## amorphous oxide with a metal composition of In:Ga:Zn = 3:1:1, In atom (bonded to 6 O; 3.55 Å from the defect) at an O vacancy (charge +2; the missing O was bonded to 2 In and 1 Ga; nearest metals Ga at 1.8 Å, In at 2.0 Å, In at 2.5 Å, In at 3.4 Å and Zn at 3.5 Å)
DFT-r2SCAN results
remark: not checked against measurements; a learned potential made the glass; includes a lasting rearrangement of the glass; without the cell's charged background, about 0.2 eV higher per unit of positive charge; with the core hole its sign may differ
In 1s binding energy shift in the initial-state approximation, relative to the In mean in the pristine film: 0.06 eV
initial-state ΔBE(In 1s) vs. the same atom without the defect: 0.39 eV

## anatase titanium dioxide, vanadium on the Ti site, charge 0, spin 1/2, about Cs symmetry, nucleus: V with 6 O at 1.77 to 2.08 Å, part of the defect and with the most spin
DFT-HSE06 results
remark: not checked against measurements
⁵¹V quadrupolar coupling constant: -6.39 MHz
ηQ: 0.05

## gaseous V(vinyl)Cl3, name: trichloro(vinyl)vanadium
G0W0@ωB97X-D3(BJ)//ωB97X-D3(BJ) results
remark: not checked against measurements
vertical ionization energy from occupied level 13 (counted from the HOMO, degenerate levels as one): 15.0 eV
vertical ionization energy from occupied level 14 (counted from the HOMO, degenerate levels as one): 16.4 eV
vertical ionization energy from occupied level 15 (counted from the HOMO, degenerate levels as one): 19.5 eV
vertical ionization energy from occupied level 16 (counted from the HOMO, degenerate levels as one): 24.8 eV
vertical ionization energy from occupied level 17 (counted from the HOMO, degenerate levels as one): 24.9 eV

## amorphous oxide of In and Ga in the atomic ratio 2:1, O atom (bonded to 3 In and 1 Ga; 2.37 Å from the defect) at interstitial H (charge -1; as a hydroxyl; nearest metals In at 2.1 Å, In at 2.4 Å, In at 2.4 Å, In at 2.7 Å and In at 2.8 Å)
DFT-r2SCAN results
remark: not checked against measurements; a learned potential made the glass; the structure isn't a minimum in HSE06; it may ionize in a larger cell; metals trap two of the electrons, and in HSE06 such forms are almost never as stable as charge +1; without the cell's charged background, about 0.2 eV higher per unit of positive charge; with the core hole its sign may differ
O 1s binding energy shift in the initial-state approximation, relative to the O mean in the pristine film: -0.07 eV
initial-state ΔBE(O 1s) vs. the same atom without the defect: 0.12 eV

## platinum (Fm-3m), substrate-free layer, 1.13 nm thick, parallel to the (111) plane, 5 atomic layers thick, top surface covered by an ordered hydrogen overlayer at 7.5 atoms nm⁻²
r2SCAN on rescaled PBEsol geometries results
remark: not checked against measurements
energy of adsorption per hydrogen atom from 1/2 H2, negative when bound, neglecting zero-point vibrations: -0.51 eV

## hydroxyl-covered MgO(111) bearing 13.1 bridge-bonded OH per nm², B atom (bonded to 3 Cl, and to O of the surface) of intact adsorbed BCl3, adsorbed at a surface density of 1.09 × 10¹⁴ per cm²
PBEsol ΔSCF on r2SCAN+rVV10 geometries results
remark: its lab check passed, but had no case like this; a bond of the surface opens
EB(B 1s) (adsorbate-free surface E_vac = 0, calibrated to one experimental line): 195.43 eV

## interstitial O atom in the vicinity of the a-Al2O3/a-InGaZnO4 interface, depth of 4.4 Å in amorphous InGaZnO4 from interface 1, 2 O neighbor(s) in charge state +2, 2 Ga and 1 Zn neighbor(s) in charge state -2, EF = E_VBM of a-InGaZnO4, referenced to molecular O2
DFT-HSE06 results
remark: one site in one model; the defect moves or rebonds away from this site; not converged with the cell's size; not checked against measurements
defect formation energy in charge state -1: 2.60 eV

## Al4Sb3As (P-43m), I on the As site (IAs), ordered compound, μi set to the pure elements
DFT-HSE06 results
remark: not checked against measurements
E_form (EF at midgap): 1.81 eV
preferred defect charge q with the electron chemical potential at mid-gap: 2 e
defect formation energy ΔHD,q (q = +2, EF = EV): 0.39 eV
defect formation energy ΔHD,q (q = +1, EF = EV): 1.55 eV
defect formation energy ΔHD,q (q = 0, EF = EV): 2.79 eV

## β-Si3N4 (P63/m), O on N's site next to a vacancy of N, on the N site with 3 Si neighbours at a mean 1.73 Å and the N site with 3 Si neighbours at a mean 1.74 Å, net spin 0 μB at charge 0 and 1 μB at charge -1, in a metastable form at charge 0
DFT-HSE06 results
remark: such values missed their lab check
structural relaxation energy of the q = 0 state from the atomic positions of the q = -1 state: 0.98 eV
Huang–Rhys S of the final charge state 0 after a vertical transition at the geometry of charge state -1: 26
effective phonon energy at charge 0, 0/-1 configuration coordinate: 31 meV
structural relaxation energy of the q = -1 state from the atomic positions of the q = 0 state: 1.27 eV
Huang–Rhys S of the final charge state -1 after a vertical transition at the geometry of charge state 0: 33
effective phonon energy at charge -1, 0/-1 configuration coordinate: 33 meV

## bare monoclinic HfO2(-111), Ti atom (in I3Ti; bonded to 3 I, and to 2 O of the surface) of reacted TiI4 (split into I3Ti (on Hf and O) and I (on Hf)), coverage 0.76 per nm²
PBEsol ΔSCF on r2SCAN+rVV10 geometries results
remark: not checked against measurements; other products may be lower; less sure, as electrons probably drifted into a level that the hole pulls down; less sure for a transition metal in a compound
core-level Ti 2p3/2 binding-energy shift (relative to Ti bonded to 4 I in gaseous titanium tetraiodide): -0.86 eV

## adsorbed CH3N(CH3)CHC(CH2)O on Ni–Si-terminated NiSi(010) (lattice constants ordered b < a < c)
rev-vdW-DF2 results
max. C-N bond length (adsorbate): 1.50 Å

## zinc-blende silicon carbide, Cu on the Si site (CuSi), 3C polytype, charge 0, spin 3/2, about Td symmetry, nucleus: C with 3 Si at 1.86 Å and 1 Cu at 2.01 Å, 2.01 Å from the atom with the most spin, mean of 4 alike
DD-PBE0 on HSE06 geometries results
¹³C Fermi contact term a: 17.8 MHz
¹³C anisotropic hyperfine parameter b (A∥ = a + 2b): 11.1 MHz
net unpaired spin inside the atomic Voronoi polyhedron: 0.391 electrons

## normal spinel magnesium aluminate, P on the O site (PO)
DD-RSH-CAM results
remark: the host's gap may be too wide; this method missed its lab check
ε(1+/3+) − Ev: 4.25 eV
Ec − ε(1+/3+): 4.98 eV
ε(0/1+) − Ev: 4.61 eV
Ec − ε(0/1+): 4.62 eV
ε(1−/0) − Ev: 5.33 eV
Ec − ε(1−/0): 3.91 eV

## gaseous AsOBr3, name: tribromooxoarsenic
binary-encounter-Bethe (BEB) theory on G0W0 levels//ωB97X-D3(BJ) results
remark: this method missed its lab check
peak total electron-impact ionisation cross-section: 16.8 Å²

## zirconium disilicide (Cmcm), O bound to the Si vacancy, energetically preferred Si site, 1 Si and 2 Zr in the coordination shell of O
DFT-r2SCAN results
remark: not checked against measurements
interstitial O–vacancy binding energy without zero-point correction (positive = attractive): 1.10 eV
interstitial O–vacancy binding energy including zero-point energy (positive = attractive): 1.12 eV

## C(CH3)(SiCl2)CHCHCHCH ring adsorbed on the silicon-terminated (210) face of HfSi (axes ordered b < c < a)
optB88-vdW//rev-vdW-DF2 results
remark: the same calculation in rev-vdW-DF2 missed its lab check
E_form using CH4, SiH4, HCl and H2 gases as references: 2.55 eV

## Si,Sn:HfO2, orthorhombic Pbcn, 6.25% Si + 6.25% Sn on cation sites, unstressed, disorder represented by a single Hf28Si2Sn2O64 quasirandom cell
DFT-r2SCAN results
remark: not checked against measurements; the polar phase is strongly distorted
ΔE relative to the polar Pca2_1 phase: -15.9 meV per formula unit

## β-gallium(III) oxide (C2/m), Cd on the Ga site (CdGa), gallium site having 6 oxygen neighbours, mean distance 2.00 Å, excess of spin-up over spin-down worth 2 μB at charge +1 and 1 μB at charge 0
DFT-HSE06 results
remark: the host also self-traps holes; such energies were too low in their lab check
vertical photoionisation energy for hole release from charge state +1: 1.31 eV

## gallium vacancy near the heterointerface of pseudomorphic Al0.25Ga0.75N grown on GaN(0001), 6.1 Å into the Al0.25Ga0.75N from interface 2, the N face, (000-1), of GaN against Al0.25Ga0.75N, at a site bonded to 4 N, Fermi level at the VBM of GaN, against α-Ga
HISS results
remark: one site in one model; a broken-symmetry spin state; a hybrid's energy for a metal is a doubtful reference; not checked against measurements
defect formation energy in charge state +1: 6.79 eV

## V_O+H near the SiO2/Si0.75Ge0.25(001) interface, with the Si0.75Ge0.25 strained to Si, 5.6 Å from interface 1 on the amorphous SiO2 side
TASK results
remark: one site in one model; the same calculation in HSE06 missed its lab check
energy of the +1/0 transition level relative to the valence-band edge of Si0.75Ge0.25: 0.00 eV

## Ti3 cluster on Rh(111), most favorable adsorption geometry found, cluster unreacted with the surface
r2SCAN+rVV10 results
remark: this method missed its lab check; rests on an intact structure that is metastable against reacting with the surface; the slab's magnetism may be an artefact
energy to remove one atom from the cluster as an isolated adatom: -0.38 eV

## Langmuir–Hinshelwood step ZrCpCl3* + AlH3* → ZrCpCl2* + AlH3Cl* on D0_23-type ZrAl3(110) with Al termination
RPBE//rev-vdW-DF2 results
remark: this method puts whole depositions too far uphill
reaction energy at infinite separation of the adsorbed species: -0.29 eV

## HZO (Pc), Ti–Y complex (TiHf–YZr), polar orthorhombic phase, Hf and Zr in alternate (001) planes, charge 0, spin 1/2, about C1 symmetry, nucleus: O with 1 Ti at 2.03 Å, 1 Hf at 2.11 Å, 1 O at 2.23 Å and 1 Y at 2.38 Å, with the most spin
DFT-HSE06 results
remark: a lower, rearranged state exists
¹⁷O A-tensor eigenvalue of smallest magnitude: 15.1 MHz
¹⁷O principal hyperfine coupling constant (middle by magnitude): 17.4 MHz
¹⁷O principal hyperfine coupling constant (largest in magnitude): -219 MHz
A_iso^core(¹⁷O): 68.0 MHz

## Ti dissolved interstitially in a-SiCN:H with 39% H, mean of per-cell minimum-energy sites
r2SCAN+rVV10 on r2SCAN geometries results
remark: not checked against measurements; the glass is a bond-switching model
ε(1+/2+) − Ev: 0.49 eV
ε(0/1+) − Ev: 1.94 eV